Computed values

Within r2SCAN, BaCu4SbAs2 in P4/mmm is found to have a reflectance at 450 nm of 27 %, a reflectance at 550 nm of 35 %, a reflectance at 633 nm of 44 % and a reflectance at 650 nm of 46 %. Within r2SCAN, Y2Ni3AgSn4 in P-4m2, #115 is found to have a reflectance at 450 nm of 44 %, a reflectance at 550 nm of 46 %, a reflectance at 633 nm of 45 % and a reflectance at 650 nm of 46 %. Sr3Pd4Al7 in C2/m, #12 was studied in r2SCAN, where its reflectance at 450 nm equals 44 %, its reflectance at 550 nm equals 53 %, its reflectance at 633 nm equals 56 % and its reflectance at 650 nm equals 58 %. Within r2SCAN, Ag4Zn8In in Pmm2, #25 is found to have a reflectance at 450 nm of 72 %, a reflectance at 550 nm of 70 %, a reflectance at 633 nm of 71 % and a reflectance at 650 nm of 72 %.